First-principles data

compound; symmetry; functional; result
BaAlSbS4; P21/m; r2SCAN+rVV10; "bulk-to-shear modulus ratio 2.05; longitudinal elastic wave velocity (vl) 3.15 km s⁻¹; transverse wave speed cT 1.71 km s⁻¹; vm 1.91 km s⁻¹; Debye temperature 190 K; minimum lattice thermal conductivity 0.41 W/(m K)"
LaTiAs2; R-3m; r²SCAN; "absorptive part of the interband relative permittivity at 0.5 eV 66; absorptive part of the interband relative permittivity at 0.75 eV 16; absorptive part of the interband relative permittivity at 1 eV 8.9; absorptive part of the interband relative permittivity at 1.25 eV 9.3; absorptive part of the interband relative permittivity at 1.5 eV 11; absorptive part of the interband relative permittivity at 2 eV 15"
Ba2 Se3; C2/m; r2SCAN+rVV10; stiffness coefficient c46 -10.3 GPa
As1 Cr1 O6 Pa1; P-31c; HSE; computed bandgap 0.00 eV